PBEsol gives Si: silicon with 3 As added and 2 Si removed, in charge state +2, structure 1d38f5 an energy change from the start of -0.42 eV.

r²SCAN gives Ge: germanium with 2 O and 1 Si added, structure 98b30d an energy change from the start of 0.05 eV.

PBEsol predicts that SiO2: α-quartz with 2 N, 1 P and 1 H added, and 1 O and 1 Si removed, in charge state +1, structure bc82d8 has an energy change from the start of -1.74 eV.

PBEsol predicts that MgO: MgO with 2 B and 1 C added, and 1 Mg removed, in charge state −2, structure f09da8 has an energy change from the start of -2.99 eV.

r²SCAN gives ZrO2: monoclinic ZrO2 with 1 Nb added, and 1 O and 1 Zr removed, in charge state +1, structure 3b37d9 an energy change from the start of -0.65 eV.

PBEsol gives SiC: 4H-SiC with 2 C and 3 O added, in charge state −1, structure cd4cda an energy change from the start of -4.22 eV.

PBEsol gives Al2O3: α-Al2O3 with 1 Hf added, and 1 Al and 2 O removed, in charge state +1, structure d0318a an energy change from the start of 0.12 eV.

PBEsol predicts that MoS2: monolayer MoS2 with 1 Mo, 1 N and 2 O added, and 2 S removed, structure 80e487 has an energy change from the start of 0.07 eV.

PBEsol gives TiN: the TiN(001) surface with 1 Cl and 2 H added, and 1 N removed, structure 22668a an energy change from the start of -2.96 eV.

PBEsol predicts that GaN: GaN with 1 In, 2 N and 1 Si added, and 2 Ga removed, in charge state +1, structure 42f30b has an energy change from the start of -0.60 eV.

PBEsol predicts that In2O3: In2O3 with 1 F and 2 H added, structure 9334c0 has an energy change from the start of 0.11 eV.

PBEsol predicts that HfO2: polar orthorhombic HfO2 with 1 O, 1 Y and 2 H added, and 1 Hf removed, in charge state +1, structure 1fc0a2 has an energy change from the start of 0.31 eV.